Relaxed structures from a DFT study of Ca on Al's site next to Zn on Al's site in Al2O3 (R-3c)

They can include metastable forms and reference structures, such as a clean host or a free molecule. Learned potentials proposed many of the starting structures, and made any amorphous part.

A periodic cell (Al74CaO114Zn), relaxed in HSE06:
190
Lattice="4.7529 10.9763 -4.3267 7.1293 -9.6043 -4.3267 -11.8822 -1.372 -4.3267" pbc="T T T"
O -0.731 -1.486 -11.885
O 1.641 0.113 -11.914
O -0.915 1.374 -11.914
Al -0.003 0.008 -11.051
Al -2.292 -3.993 -10.922
Al 0.042 -2.711 -10.561
Al -2.379 1.378 -10.571
Al 2.39 1.365 -10.569
Zn -2.356 -6.858 -9.996
O -3.81 -4.127 -9.756
O 0.732 1.269 -9.757
O 3.107 2.858 -9.752
O -1.572 -5.202 -9.694
O 0.933 -4.097 -9.725
O -1.612 -2.781 -9.706
O 3.101 -2.849 -9.736
O -4.003 -1.268 -9.746
O 5.483 -1.271 -9.736
O 0.744 -1.238 -9.733
O -1.445 0.017 -9.739
O 3.302 -0.004 -9.736
O -4.014 1.254 -9.737
O 5.483 1.252 -9.73
O -1.654 2.859 -9.742
O -3.834 4.116 -9.733
O 0.925 4.115 -9.746
O -1.66 5.387 -9.721
Al 0.046 -5.475 -8.876
Al -4.805 -5.441 -8.861
Al 2.386 -1.36 -8.878
Al 7.123 -1.382 -8.891
Al -2.368 -1.333 -8.875
Al -4.746 2.734 -8.901
Al 0 2.743 -8.905
Al 4.749 2.738 -8.898
Al -2.381 6.865 -8.893
Al -4.787 -8.195 -8.352
Al 2.365 -4.09 -8.408
Al -4.757 -0.018 -8.407
Al 0.016 0.013 -8.402
Al 4.752 0.006 -8.402
Al 9.511 -0.007 -8.413
Al -2.383 4.121 -8.415
Al 2.379 4.101 -8.415
Al -4.763 8.216 -8.418
Al -2.345 -4.096 -8.342
O -0.92 -9.625 -7.553
O -3.099 -8.336 -7.602
O -0.744 -6.762 -7.623
O -3.291 -5.491 -7.581
O 1.452 -5.487 -7.572
O -5.482 -4.227 -7.57
O 3.986 -4.212 -7.563
O 6.397 -2.654 -7.58
O -3.082 -2.632 -7.559
O 1.647 -2.62 -7.57
O -5.593 -1.427 -7.581
O -0.913 -1.353 -7.559
O 3.841 -1.381 -7.589
O 8.604 -1.419 -7.566
O -3.099 -0.11 -7.569
O 1.656 -0.105 -7.574
O 6.418 -0.129 -7.574
O -5.434 1.498 -7.577
O -0.75 1.492 -7.602
O 4.032 1.492 -7.585
O 8.784 1.474 -7.572
O 1.448 2.736 -7.6
O 6.217 2.738 -7.582
O -3.289 2.755 -7.573
O -5.472 4.01 -7.572
O -0.737 4.007 -7.601
O 4.041 4.03 -7.608
O 8.767 3.999 -7.563
O -7.876 5.589 -7.566
O -3.112 5.604 -7.572
O 1.655 5.603 -7.591
O -5.679 6.853 -7.556
O -0.921 6.857 -7.568
O -3.108 8.12 -7.576
O -5.514 -6.734 -7.514
O -0.704 -4.215 -7.533
Al -7.087 1.414 -6.762
Al 0.005 5.473 -6.78
Al 4.762 5.501 -6.75
Al -7.155 -6.857 -6.715
Al -2.369 -6.862 -6.719
Al 2.356 -6.872 -6.726
Al -4.727 -2.756 -6.721
Al 0.013 -2.726 -6.712
Al 4.74 -2.731 -6.722
Al -2.378 1.377 -6.734
Al 7.136 1.368 -6.725
Al -4.75 5.485 -6.725
Al -2.369 9.594 -6.72
Al 2.378 1.369 -6.649
Al -7.069 -1.357 -6.25
Al -4.742 2.741 -6.26
Al -0.016 2.734 -6.286
Al 4.774 2.746 -6.277
Al -2.391 6.864 -6.259
Al 2.365 6.892 -6.275
Al 2.369 -9.607 -6.241
Al -4.768 -5.497 -6.232
Al 0.004 -5.474 -6.239
Al 4.676 -5.451 -6.244
Al -2.364 -1.364 -6.235
Al 7.125 -1.374 -6.246
Al 2.385 -1.349 -6.239
Al 7.121 6.852 -6.245
O 3.142 0.093 -5.457
O 0.849 1.376 -5.467
O 3.117 2.712 -5.523
O 0.715 4.236 -5.489
O 3.089 -8.125 -5.4
O 0.909 -6.864 -5.422
O 5.588 -6.855 -5.39
O -1.648 -5.603 -5.425
O 3.07 -5.596 -5.401
O -8.785 -4.017 -5.401
O -4.02 -4.016 -5.411
O 0.727 -4.002 -5.397
O 5.444 -3.989 -5.398
O -6.194 -2.751 -5.398
O -1.458 -2.744 -5.408
O 3.283 -2.738 -5.401
O -8.777 -1.503 -5.43
O -3.999 -1.496 -5.386
O 0.72 -1.493 -5.414
O 5.486 -1.487 -5.412
O -6.324 0.093 -5.365
O -1.65 0.122 -5.4
O -8.499 1.189 -5.437
O -3.822 1.377 -5.405
O 5.699 1.371 -5.425
O -6.408 2.637 -5.427
O -1.665 2.647 -5.419
O -4.048 4.229 -5.409
O 5.504 4.241 -5.447
O -1.502 5.471 -5.432
O 3.305 5.559 -5.439
O 0.725 6.726 -5.389
O 5.481 6.75 -5.397
O 3.095 8.349 -5.4
O 0.922 9.598 -5.395
O 7.657 -5.584 -5.308
Al 2.47 4.167 -4.752
Al 4.726 -8.245 -4.558
Al -2.369 -4.12 -4.577
Al 2.361 -4.106 -4.554
Al -9.503 -0.051 -4.552
Al -4.716 -0.006 -4.552
Al 0.019 0.002 -4.589
Al 4.734 0.018 -4.576
Al -2.434 4.096 -4.569
Al 4.742 8.223 -4.557
Al -0.143 5.468 -4.182
Al 2.369 -6.861 -4.084
Al -4.757 -2.744 -4.083
Al -0.01 -2.724 -4.076
Al 4.731 -2.726 -4.081
Al -7.102 1.318 -4.101
Al -2.364 1.382 -4.092
Al 4.777 5.477 -4.086
Ca 2.298 1.577 -3.7
O 3.868 4.081 -3.372
O -0.925 -4.105 -3.255
O -0.807 -1.271 -3.255
O 1.453 5.054 -3.307
O 1.651 -5.38 -3.247
O 3.824 -4.112 -3.238
O -3.121 -2.864 -3.232
O 1.636 -2.885 -3.229
O -5.466 -1.271 -3.221
O 4.026 -1.26 -3.239
O 1.322 -0.206 -3.21
O -3.295 0.015 -3.233
O 4.294 1.238 -3.209
O -5.48 1.256 -3.231
O -0.698 1.325 -3.247
O -3.138 2.853 -3.247
O 1.432 3.588 -3.211
O -1.03 4.142 -3.248
Al -2.4 -1.369 -2.401
Al 2.378 -1.408 -2.398
Al -0.17 2.836 -2.299
Al -0.01 -0.036 -1.938
O 0.775 1.536 -1.191
O -1.649 -0.103 -1.079
O 0.904 -1.388 -1.035

A periodic cell (Al74CaO114Zn, charge -1, net moment 1 μB), relaxed in HSE06:
190
Lattice="4.7529 10.9763 -4.3267 7.1293 -9.6043 -4.3267 -11.8822 -1.372 -4.3267" pbc="T T T"
O -0.732 -1.485 -11.888
O 1.645 0.11 -11.906
O -0.917 1.373 -11.909
Al -0.001 0.001 -11.052
Al 0.01 -2.734 -10.566
Al -2.375 1.375 -10.574
Al 2.384 1.369 -10.573
O -1.587 -5.238 -9.7
O -3.829 -4.12 -9.737
O 0.931 -4.106 -9.725
O 3.101 -2.85 -9.736
O -1.64 -2.81 -9.731
O -4.009 -1.262 -9.745
O 0.733 -1.252 -9.735
O 5.477 -1.261 -9.738
O -1.449 0.01 -9.739
O 3.297 -0.003 -9.734
O -4.011 1.258 -9.735
O 0.73 1.263 -9.749
O 5.48 1.258 -9.729
O -1.652 2.857 -9.738
O 3.105 2.857 -9.748
O -3.831 4.113 -9.732
O 0.922 4.111 -9.743
O -1.657 5.382 -9.723
Al -4.788 -5.46 -8.869
Al 0.024 -5.484 -8.883
Al -2.369 -1.354 -8.889
Al 2.378 -1.364 -8.883
Al 7.12 -1.369 -8.89
Al -4.744 2.734 -8.895
Al 0 2.742 -8.897
Al 4.748 2.744 -8.893
Al -2.38 6.862 -8.89
Al -4.771 -8.208 -8.385
Al -2.354 -4.106 -8.39
Al 2.366 -4.099 -8.41
Al -4.75 -0.017 -8.405
Al 0.012 0.01 -8.404
Al 4.744 0.009 -8.4
Al 9.507 -0.005 -8.409
Al -2.377 4.12 -8.412
Al 2.377 4.104 -8.414
Al -4.766 8.218 -8.413
O -3.099 -8.345 -7.589
O -0.732 -6.76 -7.601
O -3.296 -5.488 -7.574
O 1.455 -5.488 -7.572
O -5.486 -4.236 -7.565
O 3.99 -4.213 -7.562
O -3.079 -2.638 -7.564
O 1.646 -2.626 -7.571
O 6.388 -2.633 -7.58
O -5.582 -1.439 -7.585
O -0.913 -1.362 -7.566
O 3.837 -1.385 -7.592
O 8.587 -1.382 -7.567
O -3.095 -0.113 -7.57
O 1.655 -0.108 -7.577
O 6.405 -0.114 -7.573
O -5.425 1.497 -7.568
O -0.751 1.492 -7.603
O 4.026 1.496 -7.581
O 8.78 1.482 -7.572
O 1.444 2.742 -7.593
O 6.214 2.742 -7.579
O -3.283 2.755 -7.568
O -5.469 4.008 -7.572
O -0.736 4.011 -7.589
O 4.042 4.027 -7.613
O 8.771 4.001 -7.566
O -7.854 5.596 -7.57
O -3.11 5.602 -7.569
O 1.651 5.601 -7.589
O -5.675 6.854 -7.554
O -0.927 6.858 -7.574
O -3.109 8.12 -7.575
O -0.917 -9.626 -7.55
O -5.508 -6.745 -7.524
O -0.711 -4.22 -7.545
O -7.55 -0.138 -7.528
Al 0.001 5.485 -6.757
Al -7.145 -6.861 -6.718
Al -2.372 -6.862 -6.735
Al 2.364 -6.865 -6.726
Al -4.72 -2.768 -6.726
Al 0.008 -2.736 -6.718
Al 4.743 -2.734 -6.726
Al 9.534 -2.717 -6.682
Al -7.076 1.401 -6.736
Al -2.372 1.374 -6.731
Al 2.374 1.381 -6.651
Al 7.13 1.374 -6.724
Al -4.753 5.488 -6.724
Al 4.753 5.492 -6.742
Al -2.371 9.595 -6.719
Al -4.734 2.746 -6.253
Al -0.007 2.746 -6.267
Al 4.752 2.754 -6.262
Al -2.387 6.864 -6.252
Al 2.37 6.874 -6.265
Al 2.367 -9.601 -6.241
Al -4.763 -5.502 -6.24
Al -0.001 -5.483 -6.247
Al 4.706 -5.463 -6.243
Al -7.064 -1.363 -6.245
Al -2.367 -1.371 -6.245
Al 2.384 -1.355 -6.247
Al 7.131 -1.374 -6.248
Al 7.122 6.844 -6.247
Zn -9.494 2.75 -5.985
O 3.162 0.083 -5.471
O 0.841 1.354 -5.484
O 3.102 2.735 -5.511
O 0.705 4.263 -5.461
O 3.094 -8.123 -5.4
O 0.916 -6.863 -5.419
O 5.611 -6.866 -5.405
O -1.651 -5.603 -5.422
O 3.083 -5.598 -5.402
O -8.782 -4.022 -5.402
O -4.023 -4.017 -5.411
O 0.726 -4.009 -5.401
O 5.448 -3.991 -5.396
O -6.195 -2.754 -5.398
O -1.458 -2.75 -5.412
O 3.284 -2.741 -5.402
O -8.777 -1.501 -5.432
O -4 -1.498 -5.388
O 0.719 -1.499 -5.416
O 5.488 -1.489 -5.411
O -6.322 0.091 -5.358
O -1.656 0.115 -5.405
O -8.495 1.217 -5.417
O -3.818 1.378 -5.402
O 5.698 1.377 -5.422
O -6.393 2.636 -5.416
O -1.657 2.648 -5.41
O -4.034 4.232 -5.407
O 5.508 4.236 -5.437
O -1.485 5.491 -5.416
O 3.311 5.526 -5.438
O 5.484 6.746 -5.402
O 0.71 6.765 -5.429
O 3.092 8.341 -5.397
O 0.917 9.607 -5.4
O 7.685 -5.591 -5.324
Al 4.737 -8.241 -4.562
Al -2.372 -4.122 -4.574
Al 2.364 -4.113 -4.558
Al -9.502 -0.033 -4.558
Al 0.003 -0.006 -4.582
Al 4.76 0.008 -4.577
Al -2.405 4.116 -4.562
Al 2.406 4.172 -4.621
Al 4.741 8.215 -4.551
Al -4.714 -0.006 -4.549
Al 2.371 -6.863 -4.084
Al -4.756 -2.746 -4.084
Al -0.011 -2.732 -4.077
Al 4.737 -2.734 -4.083
Al -7.111 1.328 -4.094
Al -2.363 1.383 -4.087
Al -0.07 5.486 -4.139
Al 4.771 5.474 -4.093
Ca 2.351 1.47 -3.767
O 1.618 5.486 -3.385
O -0.925 -4.112 -3.254
O -0.818 -1.288 -3.256
O 1.42 3.303 -3.253
O 3.881 4.082 -3.336
O 1.65 -5.386 -3.245
O 3.826 -4.117 -3.238
O -3.119 -2.867 -3.24
O 1.638 -2.895 -3.231
O -5.468 -1.271 -3.222
O 4.024 -1.262 -3.241
O 1.303 -0.238 -3.202
O -3.298 0.013 -3.234
O -5.478 1.259 -3.228
O -0.712 1.292 -3.244
O -3.125 2.858 -3.245
O -1.003 4.16 -3.24
Al -2.406 -1.378 -2.399
Al 2.374 -1.42 -2.389
Al -0.102 2.821 -2.343
Al -0.016 -0.041 -1.927
O -1.654 -0.113 -1.075
O 0.756 1.501 -1.146
O 0.905 -1.399 -1.03

A periodic cell (Al74CaO114Zn, charge -2), relaxed in HSE06:
190
Lattice="4.7529 10.9763 -4.3267 7.1293 -9.6043 -4.3267 -11.8822 -1.372 -4.3267" pbc="T T T"
O -0.732 -1.488 -11.914
O 1.651 0.111 -11.894
O -0.913 1.37 -11.898
Al 0.005 -0.008 -11.057
Al -0.009 -2.759 -10.593
Al -2.365 1.378 -10.575
Al 2.368 1.38 -10.561
O 0.71 -1.294 -9.789
O -1.468 -0.028 -9.766
O 5.512 1.257 -9.783
O -1.663 2.873 -9.759
O 0.907 4.157 -9.823
O -1.68 5.411 -9.784
O -1.649 -5.376 -9.726
O -3.833 -4.112 -9.741
O 0.909 -4.131 -9.745
O -1.654 -2.865 -9.74
O 3.101 -2.866 -9.738
O -4.021 -1.265 -9.74
O 5.482 -1.257 -9.734
O 3.288 0.009 -9.701
O -4.009 1.26 -9.727
O 0.734 1.256 -9.717
O 3.121 2.859 -9.735
O -3.845 4.12 -9.739
Al -4.75 -5.486 -8.906
Al -0.006 -5.496 -8.895
Al -2.39 -1.383 -8.895
Al 2.341 -1.418 -8.889
Al 7.142 -1.361 -8.897
Al -4.753 2.739 -8.891
Al 4.798 2.737 -8.891
Al -2.378 6.867 -8.894
Al -0.037 2.813 -8.829
Al 2.381 4.189 -8.452
Al -4.754 -8.229 -8.418
Al 2.377 -4.156 -8.412
Al -2.376 -4.116 -8.418
Al -4.751 0 -8.412
Al -0.048 -0.032 -8.438
Al 4.79 -0.017 -8.421
Al 9.509 0.004 -8.415
Al -2.421 4.138 -8.428
Al -4.757 8.229 -8.405
O 1.336 3.032 -7.692
O -0.834 4.116 -7.653
O -0.925 -9.605 -7.567
O -3.105 -8.348 -7.578
O -0.738 -6.753 -7.569
O -5.488 -6.739 -7.598
O -3.297 -5.476 -7.599
O 1.446 -5.516 -7.574
O -5.479 -4.223 -7.583
O -0.73 -4.237 -7.572
O 4.031 -4.237 -7.574
O 1.657 -2.748 -7.553
O -3.12 -2.642 -7.579
O 6.404 -2.631 -7.572
O -5.668 -1.375 -7.569
O -0.959 -1.411 -7.587
O 3.834 -1.375 -7.569
O 8.6 -1.37 -7.571
O 1.509 -0.398 -7.619
O -3.11 -0.114 -7.572
O 6.44 -0.124 -7.58
O -0.768 1.438 -7.649
O -5.494 1.481 -7.574
O 4.311 1.504 -7.616
O 8.786 1.488 -7.576
O -3.32 2.744 -7.579
O 6.293 2.801 -7.555
O -5.483 4.005 -7.569
O 4.031 4.013 -7.574
O 8.799 4.013 -7.581
O -7.857 5.602 -7.573
O -3.135 5.622 -7.581
O 1.651 5.67 -7.592
O -5.678 6.851 -7.576
O -0.93 6.873 -7.572
O -3.11 8.132 -7.56
Ca 2.324 1.396 -6.954
Al -0.004 5.451 -6.753
Al -7.121 -6.855 -6.735
Al -2.402 -6.857 -6.74
Al 2.372 -6.87 -6.722
Al 0.007 -2.753 -6.736
Al -4.757 -2.742 -6.73
Al 4.752 -2.746 -6.731
Al 9.507 -2.742 -6.725
Al -7.141 1.367 -6.732
Al -2.345 1.389 -6.737
Al 7.135 1.384 -6.734
Al -4.763 5.487 -6.726
Al 4.751 5.487 -6.727
Al -2.373 9.615 -6.727
Al 2.391 -9.602 -6.266
Al -4.768 -5.472 -6.271
Al -0.002 -5.496 -6.254
Al 4.756 -5.496 -6.257
Al -2.38 -1.368 -6.258
Al 7.134 -1.372 -6.257
Al -9.509 2.745 -6.251
Al -2.374 6.858 -6.254
Al 2.365 6.865 -6.252
Al 7.128 6.863 -6.253
Al -7.137 -1.374 -6.246
Al 2.367 -1.385 -6.227
Al -4.754 2.729 -6.249
Al 4.766 2.74 -6.233
Zn 0.02 2.744 -6.072
O 3.115 -8.12 -5.415
O 0.931 -6.859 -5.411
O 5.677 -6.859 -5.406
O -1.649 -5.578 -5.418
O 3.106 -5.597 -5.404
O 7.856 -5.599 -5.408
O -8.785 -4.004 -5.4
O -4.034 -3.993 -5.418
O 0.72 -4.029 -5.396
O 5.484 -4.01 -5.417
O 3.304 -2.766 -5.405
O -6.209 -2.737 -5.401
O -1.464 -2.747 -5.415
O -8.775 -1.49 -5.386
O -4.029 -1.486 -5.415
O 0.714 -1.53 -5.386
O 5.495 -1.496 -5.405
O -6.412 0.106 -5.401
O -1.657 0.099 -5.403
O -3.873 1.345 -5.413
O -8.587 1.372 -5.399
O 5.702 1.367 -5.394
O -6.404 2.626 -5.403
O -1.797 2.615 -5.373
O -4.042 4.226 -5.405
O 5.495 4.24 -5.405
O 0.792 4.382 -5.367
O -1.463 5.496 -5.405
O 3.315 5.511 -5.401
O 0.725 6.806 -5.416
O 5.486 6.755 -5.407
O 3.104 8.346 -5.413
O 0.93 9.616 -5.411
O 3.141 -0.006 -5.306
O 3.193 2.683 -5.298
O 0.918 1.273 -5.237
Al 4.759 -8.232 -4.568
Al -2.386 -4.09 -4.568
Al 2.374 -4.119 -4.566
Al -9.506 -0.002 -4.56
Al -4.763 -0.009 -4.575
Al 4.762 -0.016 -4.554
Al -2.382 4.12 -4.569
Al 2.401 4.125 -4.553
Al 4.749 8.231 -4.57
Al -0.016 -0.03 -4.531
Al 2.403 -6.841 -4.083
Al 0.003 -2.755 -4.087
Al 4.751 -2.75 -4.087
Al -4.757 -2.745 -4.087
Al 2.382 1.339 -4.129
Al -7.132 1.37 -4.085
Al -2.396 1.38 -4.09
Al 0.021 5.505 -4.096
Al 4.759 5.49 -4.085
O 3.828 -4.122 -3.252
O -3.103 -2.826 -3.257
O -5.48 -1.264 -3.257
O -0.916 4.111 -3.255
O 1.65 -5.368 -3.244
O -0.917 -4.109 -3.242
O 1.652 -2.86 -3.239
O -0.731 -1.275 -3.236
O 4.05 -1.293 -3.199
O -3.303 -0.001 -3.245
O 1.456 -0.026 -3.178
O -0.763 1.247 -3.203
O 4.03 1.242 -3.218
O -5.484 1.259 -3.247
O -3.123 2.858 -3.219
O 1.659 2.864 -3.227
O 3.846 4.147 -3.206
O 1.659 5.396 -3.215
Al -2.373 -1.366 -2.402
Al 2.384 -1.378 -2.391
Al 0.007 2.735 -2.418
Al 0.013 0 -1.912
O 0.918 -1.379 -1.062
O -1.644 -0.114 -1.075
O 0.728 1.485 -1.069

A periodic cell (Al74CaO114Zn), relaxed in DD-r2SCAN (32.2% exact exchange):
190
Lattice="4.7188 10.8976 -4.2966 7.0782 -9.5354 -4.2966 -11.797 -1.3622 -4.2966" pbc="T T T"
O -0.724 -1.476 -11.804
O 1.631 0.111 -11.833
O -0.905 1.363 -11.834
Al 0 0.007 -10.975
Al -2.276 -3.972 -10.851
Al 0.042 -2.693 -10.49
Al -2.359 1.367 -10.499
Al 2.374 1.355 -10.498
O -3.781 -4.099 -9.689
O 0.927 -4.068 -9.659
O 3.081 -2.829 -9.67
O -3.971 -1.261 -9.68
O 5.446 -1.263 -9.67
O 0.741 -1.231 -9.667
O -1.433 0.016 -9.672
O 3.28 -0.005 -9.67
O -3.983 1.245 -9.67
O 5.446 1.243 -9.663
O 0.73 1.26 -9.69
O -1.639 2.837 -9.675
O 3.087 2.835 -9.686
O -3.805 4.085 -9.667
O 0.919 4.084 -9.679
O -1.645 5.347 -9.655
O -1.558 -5.167 -9.629
O -1.6 -2.763 -9.642
Al -4.767 -5.404 -8.8
Al 0.047 -5.436 -8.816
Al 2.37 -1.35 -8.816
Al 7.074 -1.372 -8.829
Al -2.349 -1.325 -8.815
Al -4.71 2.714 -8.839
Al 0.003 2.722 -8.842
Al 4.717 2.718 -8.836
Al -2.362 6.815 -8.832
Al 2.35 -4.062 -8.352
Al -4.72 -0.019 -8.35
Al 9.445 -0.009 -8.357
Al -2.363 4.09 -8.358
Al 2.364 4.07 -8.359
Al -4.727 8.156 -8.362
Al -4.75 -8.137 -8.298
Al -2.326 -4.067 -8.29
Al 0.018 0.013 -8.346
Al 4.719 0.005 -8.345
O -3.074 -8.276 -7.553
O -0.738 -6.716 -7.573
O 4.013 4 -7.555
O -0.91 -9.557 -7.503
O -5.472 -6.687 -7.464
O -3.264 -5.453 -7.531
O 1.445 -5.449 -7.521
O -5.44 -4.198 -7.518
O -0.698 -4.186 -7.483
O 3.959 -4.182 -7.512
O -3.058 -2.615 -7.508
O 1.637 -2.603 -7.518
O 6.352 -2.635 -7.528
O -5.548 -1.419 -7.53
O 3.816 -1.371 -7.537
O 8.545 -1.411 -7.516
O -0.904 -1.344 -7.509
O -3.075 -0.11 -7.517
O 1.645 -0.104 -7.521
O 6.374 -0.127 -7.522
O -5.392 1.486 -7.525
O -0.742 1.48 -7.55
O 4.004 1.48 -7.532
O 8.723 1.462 -7.521
O -3.262 2.734 -7.521
O 1.441 2.716 -7.546
O 6.175 2.718 -7.53
O -5.432 3.98 -7.52
O -0.73 3.979 -7.548
O 8.707 3.97 -7.512
O -7.817 5.548 -7.515
O -3.088 5.562 -7.52
O 1.645 5.561 -7.538
O -5.636 6.803 -7.505
O -0.912 6.807 -7.517
O -3.084 8.062 -7.525
Al -7.101 -6.809 -6.669
Al -2.35 -6.814 -6.674
Al 2.341 -6.823 -6.68
Al -4.69 -2.738 -6.675
Al 0.015 -2.708 -6.667
Al 4.707 -2.712 -6.675
Al -7.032 1.4 -6.713
Al -2.359 1.366 -6.687
Al 7.087 1.357 -6.678
Al -4.714 5.446 -6.679
Al 0.007 5.434 -6.732
Al 4.729 5.46 -6.703
Al -2.35 9.525 -6.674
Al 2.363 1.359 -6.598
Al 2.354 -9.538 -6.2
Al -4.732 -5.459 -6.191
Al 0.006 -5.437 -6.199
Al 4.645 -5.413 -6.202
Al -7.015 -1.35 -6.209
Al -2.345 -1.355 -6.194
Al 7.076 -1.365 -6.204
Al 2.369 -1.341 -6.197
Al -4.705 2.72 -6.218
Al -0.013 2.715 -6.244
Al 4.741 2.724 -6.233
Al -2.373 6.815 -6.218
Al 2.35 6.842 -6.233
Al 7.072 6.802 -6.203
Zn -9.413 2.727 -5.646
O 3.098 2.692 -5.481
O 3.069 -8.068 -5.364
O 0.904 -6.816 -5.385
O 5.551 -6.807 -5.354
O -1.634 -5.563 -5.388
O 3.051 -5.557 -5.365
O -8.719 -3.99 -5.364
O -3.989 -3.989 -5.375
O 0.724 -3.976 -5.361
O 5.407 -3.962 -5.362
O -6.148 -2.732 -5.362
O -1.446 -2.726 -5.372
O 3.261 -2.72 -5.364
O -8.711 -1.492 -5.395
O 0.717 -1.484 -5.379
O 5.449 -1.476 -5.375
O -1.635 0.12 -5.364
O 3.12 0.09 -5.417
O -8.438 1.178 -5.405
O -3.793 1.367 -5.369
O 0.844 1.368 -5.428
O 5.66 1.36 -5.389
O -6.36 2.618 -5.39
O -1.65 2.628 -5.382
O -4.017 4.198 -5.373
O 0.713 4.207 -5.449
O 5.465 4.209 -5.407
O -1.49 5.432 -5.395
O 3.282 5.518 -5.401
O 0.721 6.678 -5.353
O 5.444 6.701 -5.361
O 3.075 8.287 -5.364
O 0.917 9.529 -5.359
O 7.606 -5.545 -5.274
O -3.967 -1.486 -5.349
O -6.276 0.09 -5.329
Al 2.453 4.136 -4.718
Al 0.022 0 -4.557
Al 4.695 -8.187 -4.527
Al -2.35 -4.091 -4.546
Al 2.346 -4.078 -4.523
Al -9.431 -0.051 -4.522
Al -4.679 -0.006 -4.521
Al 4.701 0.017 -4.544
Al -2.414 4.067 -4.538
Al 4.71 8.163 -4.526
Al -0.14 5.431 -4.154
Al 2.354 -6.813 -4.058
Al -4.72 -2.725 -4.057
Al -0.008 -2.706 -4.05
Al 4.7 -2.708 -4.055
Al -7.049 1.308 -4.075
Al -2.344 1.371 -4.065
Al 4.744 5.437 -4.059
Ca 2.28 1.571 -3.657
O 3.84 4.051 -3.344
O 1.443 5.025 -3.277
O 1.641 -5.344 -3.225
O -0.916 -4.077 -3.233
O 3.799 -4.084 -3.217
O 1.626 -2.866 -3.208
O -3.097 -2.844 -3.211
O -5.425 -1.263 -3.2
O -0.8 -1.264 -3.234
O 4 -1.254 -3.218
O 1.314 -0.211 -3.192
O -3.268 0.014 -3.212
O -5.439 1.247 -3.21
O 4.27 1.229 -3.19
O -0.689 1.316 -3.226
O -3.113 2.831 -3.225
O 1.423 3.572 -3.191
O -1.019 4.113 -3.226
Al -2.381 -1.36 -2.384
Al 2.364 -1.4 -2.382
Al -0.166 2.817 -2.284
Al -0.008 -0.038 -1.927
O 0.775 1.524 -1.189
O -1.634 -0.103 -1.073
O 0.899 -1.379 -1.029
